DFT results

[PET-OMat-S (machine-learned potential)] NaZnSb (sodium zinc antimonide) (P63mc, hexagonal): ΔHf = -0.3 eV/atom
[MACE-MPA-0+D3(BJ) (machine-learned potential)] K2Pt (Fm-3m): ΔHf = 0.1 eV/atom
[HSE06 hybrid DFT] InGa3As2P2 (Amm2, orthorhombic) (remark: doubtful: it includes the strain energy of another functional's geometry): ΔHf = -0.4 eV/atom
[DFT (PBEsol)] Ga2AlB3N2Sb4 (Cm, monoclinic): ΔHf = 0.1 eV/atom
[DFT-LDA] In2GaAlAs4 (R3m, rhombohedral) (remark: doubtful: it includes the strain energy of another functional's geometry): ΔHf = -0.3 eV/atom
[r2SCAN meta-GGA] YNi4Si (Cmmm, orthorhombic): ΔHf = -0.6 eV/atom
[HSE06 hybrid DFT] TiWMoSi6 (Fmm2, orthorhombic): ΔHf = -0.4 eV/atom
[HSE06 hybrid DFT] Na2LiSb (P63/mmc, hexagonal): ΔHf = -0.6 eV/atom
[DFT-LDA] SrHfNiAs2 (I-4m2, tetragonal) (remark: doubtful: it includes the strain energy of another functional's geometry): ΔHf = -0.9 eV/atom
[BEEF-vdW] Sb2Te2O7 (C2/m, monoclinic): ΔHf = -1.2 eV/atom
[N12] RhPtAl2 (Cmmm, orthorhombic): ΔHf = -1.0 eV/atom
[optB88-vdW] Al4BAs5 (R3m, rhombohedral): ΔHf = -0.3 eV/atom
[PBEsol+SOC] BaCaMg (I4mm, tetragonal) (remark: doubtful: it includes the strain energy of another functional's geometry): ΔHf = 0.0 eV/atom
[DFT-LDA] NiIn6 (P4/mmm, tetragonal) (remark: doubtful: it includes the strain energy of another functional's geometry): ΔHf = 0.0 eV/atom
[SevenNet-l3i5 (machine-learned potential)] CdSn4S5 (I4, tetragonal): ΔHf = -0.4 eV/atom
[PET-OMAD-S (machine-learned potential)] LaRh2Si2N (I4/mmm, tetragonal): ΔHf = -1.2 eV/atom
[r2SCAN meta-GGA] AgHg2AlS4 (I-42m): ΔHf = -0.6 eV/atom
[DFT (PBEsol)] Ti3Ir2NiGa2Al (Amm2, orthorhombic): ΔHf = -0.8 eV/atom
[r2SCAN meta-GGA] Ba4HfGe3O12 (P4/mmm, tetragonal): ΔHf = -2.7 eV/atom
[RPA@r²SCAN] TiAuGa2 (P4/mmm, tetragonal): ΔHf = -0.4 eV/atom
[SOGGA] DyVO4 (I41/amd): ΔHf = -3.0 eV/atom
[DFT-LDA] TaSiC2 (P63mc, hexagonal): ΔHf = 0.1 eV/atom
[PET-MAD-S 1.6 (machine-learned potential)] Sc4Se3STe2 (C2): ΔHf = -1.8 eV/atom
[DFT-LDA] CsKAuP (Ama2): ΔHf = -0.5 eV/atom